Computed values

At the band alignment (HSE06, as a correction to r2SCAN) level, perovskite bismuth indate(1 1 0) surface [Pna2_1, orthorhombic] (remark: about 0.7 eV less on a face of like energy; a learned potential puts a cut that couldn't be used 0.13 J/m² lower) shows a barrier height for electron injection from GaAs (HSE06) of 1.99 eV.
At the band alignment (HSE06, as a correction to r2SCAN) level, the (0001) surface of ilmenite-type ZnTiO3 [R-3] shows a barrier height for electron injection from GaAs (HSE06) of 1.38 eV, a hole barrier height Φh from GaAs (HSE06) of 2.04 eV and a lower of the electron and hole barriers from GaAs (HSE06, most stable facet) of 1.38 eV.
According to band alignment (HSE06, as a correction to r2SCAN), the (100) surface of ThGeO4 [I41/amd] has a barrier height for electron injection from GaAs (HSE06) of 1.44 eV, a hole barrier height Φh from GaAs (HSE06) of 3.05 eV and a lower of the electron and hole barriers from GaAs (HSE06, most stable facet) of 1.44 eV.